First-principles data

* amorphous In-Ga-Zn-O (In:Ga:Zn = 4:2:3), Zn atom (bonded to 4 O; 2.90 Å from the defect) at interstitial H (charge -1; as a hydroxyl; nearest metals Zn at 2.5 Å, In at 2.5 Å, In at 2.5 Å, In at 2.7 Å and Zn at 2.9 Å): HSE06 on r²SCAN geometries (remark: such values missed their lab check; a learned potential made the glass; it may ionize in a larger cell; metals trap two of the electrons, and in HSE06 such forms are almost never as stable as charge +1; the sign means little, as η is near 1) ⁶⁷Zn quadrupole coupling constant (C_Q) -12.3 MHz
* amorphous In-Ga-Zn-O (In:Ga:Zn = 1:3:2), Zn atom (bonded to 4 O and 1 H; to 4 O without the defect; 1.82 Å from the defect) at an O vacancy holding two H (charge +2; as one H on metal and a hydroxyl; the missing O was bonded to 2 Ga and 1 Zn; nearest metals Ga at 1.7 Å, Zn at 1.9 Å, Ga at 2.5 Å, Ga at 3.1 Å and In at 3.5 Å): LAK on r²SCAN geometries (remark: such values missed their lab check; a learned potential made the glass) ⁶⁷Zn quadrupole coupling constant (C_Q) 14.2 MHz
* amorphous Ga-Zn oxide (Ga:Zn = 1:5), Zn atom (bonded to 4 O; to 3 O without the defect; 2.40 Å from the defect) at interstitial H (charge -1; as a hydroxyl; nearest metals Zn at 2.4 Å, Zn at 2.4 Å, Zn at 2.6 Å, Zn at 2.6 Å and Zn at 3.3 Å): r²SCAN (remark: such values missed their lab check; a learned potential made the glass; it may ionize in a larger cell; metals trap two of the electrons, and in HSE06 such forms are almost never as stable as charge +1; includes a lasting rearrangement of the glass) ⁶⁷Zn quadrupole coupling constant (C_Q) 26.1 MHz, asymmetry parameter η of the electric field gradient tensor 0.34
* amorphous In-Ga-Zn oxide (In:Ga:Zn = 5:1:3), Zn atom (bonded to 4 O; 2.76 Å from the defect) at interstitial H (charge -1; as H on metal; nearest metals In at 1.8 Å, Zn at 1.9 Å, In at 2.7 Å, Zn at 2.8 Å and Zn at 3.6 Å): HSE06 on r²SCAN geometries (remark: such values missed their lab check; a learned potential made the glass; usually not the lowest form at this charge; the sign means little, as η is near 1) ⁶⁷Zn quadrupole coupling constant (C_Q) -26.6 MHz
* non-crystalline InGaZnO4, Zn atom (bonded to 5 O; 3.78 Å from the defect) at an O vacancy holding two H (charge 0; as two H on metals; the missing O was bonded to 2 In and 1 Ga; nearest metals In at 2.0 Å, Ga at 2.0 Å, In at 2.9 Å, Ga at 3.6 Å and Ga at 3.9 Å): r²SCAN (remark: such values missed their lab check; a learned potential made the glass; includes a lasting rearrangement of the glass) ⁶⁷Zn quadrupole coupling constant (C_Q) 18.5 MHz, asymmetry parameter η of the electric field gradient tensor 0.40
* amorphous In-Ga-Zn-O (In:Ga:Zn = 5:1:6), Zn atom (bonded to 4 O; 2.82 Å from the defect) at interstitial H (charge +1; as a hydroxyl; nearest metals Zn at 2.6 Å, Ga at 2.7 Å, Zn at 2.8 Å, Zn at 2.8 Å and In at 2.9 Å): LAK on r²SCAN geometries (remark: such values missed their lab check; a learned potential made the glass) ⁶⁷Zn quadrupole coupling constant (C_Q) 15.6 MHz
* amorphous In-Ga-Zn-O (In:Ga:Zn = 1:1:2), Zn atom (bonded to 5 O; 2.76 Å from the defect) at interstitial H (charge -1; as a hydroxyl; nearest metals In at 2.5 Å, In at 2.6 Å, Zn at 2.6 Å, Zn at 2.8 Å and In at 2.9 Å): LAK on r²SCAN geometries (remark: such values missed their lab check; a learned potential made the glass; metals trap two of the electrons, and in HSE06 such forms are almost never as stable as charge +1) ⁶⁷Zn quadrupole coupling constant (C_Q) 20.7 MHz
* amorphous In-Zn mixed oxide with a molar In-to-Zn ratio of 1:1, Zn atom (bonded to 4 O; 2.75 Å from the defect) at interstitial H (charge -1; as a hydroxyl; nearest metals Zn at 2.5 Å, Zn at 2.5 Å, Zn at 2.6 Å, In at 2.6 Å and In at 2.6 Å): HSE06 on r²SCAN geometries (remark: such values missed their lab check; a learned potential made the glass; metals trap two of the electrons, and in HSE06 such forms are almost never as stable as charge +1) ⁶⁷Zn quadrupole coupling constant (C_Q) 41.5 MHz